Calculated properties

reaction NiCp(NO)* → Ni(cyclo[CCHCHCHCH])(NO)* + H* on Al/Ni-terminated NiAl(110) precovered with 12.8 Al per nm², cell cross-section 0.94 nm^2; harmonic transition-state theory on RPBE//rev-vdW-DF2 (remark: the surface itself rearranges; the barrier may be too low, as DFT didn't follow the whole path; may be too fast, as any rise to the separated fragments isn't counted); log10 of the forward rate coefficient in s⁻¹ at 200 °C -5.2; log10 of the forward rate coefficient in s⁻¹ at 300 °C -2.1; log10 of the forward rate coefficient in s⁻¹ at 400 °C 0.1; log₁₀ of the surface reaction probability per collision from the gas phase at 300 °C -3.4
NTi2 (space group P42/mnm), (001) cleavage, anti-rutile-type structure, cut between atomic planes 1.51 Å apart, with Ti and N outermost on both sides; DFT-r2SCAN (remark: r2SCAN probably overstates the clean faces' magnetism); cleavage stress σ at an opening of 1.4 Å (unrelaxed) 22.9 GPa; cleavage stress σ at an opening of 1.9 Å (unrelaxed) 8.39 GPa; cleavage stress σ at an opening of 2.6 Å (unrelaxed) 3.10 GPa; cleavage stress σ at an opening of 3.6 Å (unrelaxed) 0.96 GPa
oxygen vacancy in amorphous indium–silicon oxide (In:Si atomic ratio 14:1), site-averaged, N = 11, O-site neighbors: 4 In; DFT-HSE06 (remark: a learned potential made the glass; probably too shallow; leaves out levels buried in the valence band; some of its traps are shallow in r2SCAN, and may ionise in a larger cell); occupied defect-state KS energy minus CBM energy, charge 0 -0.62 eV
vitreous Ga2O3, reaction Ga-O + NH3 → Ga-NH2 + H-O of one molecule with one Ga-O bond, breaking one 1.79 Å bond picked so that both TS and product lie low in energy, where the target Ga has 4 bonds to O and the outgoing O has 2 to Ga meeting at 103°; r²SCAN on r²SCAN+rVV10 geometries (remark: barely checked against measurements; a learned potential made the glass; other bonds change too; probably about 0.2 eV too low, to judge by coupled cluster on molecules; the search is unsure in glasses with a metal; the attacked bond doesn't fully break); barrier height from the molecule's lowest-energy configuration adjacent to the bond 0.86 eV